Computed values

tetragonal ThGeO4 (space group I41/a) by r²SCAN → E(VB) − E(VB−1) 0.00 eV
LaPt3Ga2 (space group P6/mmm) by r²SCAN → nearest-neighbour Pt–Ga distance 2.58 Å, nearest-neighbour La–Ga distance 3.25 Å
tetragonal PaCo3P (space group I4mm) by r²SCAN → V/N 13.5 A^3/atom
orthorhombic La3NiSn7 (space group Amm2) by r²SCAN → small-sphere absorption in water over the 400–700 nm range 14 μm²/μm³, small-sphere absorption in water over the 700–1350 nm range 4.6 μm²/μm³
tetragonal FePdSi (space group P4/nmm) by r²SCAN → reflectance at a wavelength of 450 nm 47 %, reflectance at a wavelength of 550 nm 45 %, reflectance at a wavelength of 633 nm 53 %, reflectance at a wavelength of 650 nm 54 %
CaGaAl (space group P63mc) by r²SCAN → average interband ε₂ between 800 and 2500 nm 8.2
orthorhombic TaNbIrPt (space group Pmmm) by r²SCAN → mean atoms-in-molecules (AIM) basin volume for Ta 13.2 Å³, mean atoms-in-molecules (AIM) basin volume for Nb 12.8 Å³, mean atoms-in-molecules (AIM) basin volume for Ir 18.9 Å³, mean atoms-in-molecules (AIM) basin volume for Pt 18.9 Å³
orthorhombic Ba2Sr5Ca (space group Pbam) by r²SCAN → E_f -0.01 eV atom⁻¹